Calculated properties

r²SCAN molecular dynamics run on F-substituted Cl:Si(100)-(2×1) (0.8 F/nm² replacing Cl, originally one Cl per dimer atom), recoil ejection of SiF from the surface, SiF group with 3 Si–Si bonds to the solid and its Si at 1.95 Å below the outermost atom, launched as a whole with 8.288 eV along the outward normal, 1.18 nm² surface cell, T = 0 K, single trajectory finished: attractive force drawing SiF back to the surface after 9.09 fs = 3.51 eV/Å, attractive force drawing SiF back to the surface after 19.07 fs = 4.77 eV/Å, attractive force drawing SiF back to the surface after 31.17 fs = 2.34 eV/Å, attractive force drawing SiF back to the surface after 46.39 fs = 0.87 eV/Å, attractive force drawing SiF back to the surface after 64.98 fs = 0.99 eV/Å, attractive force drawing SiF back to the surface after 82.83 fs = 0.75 eV/Å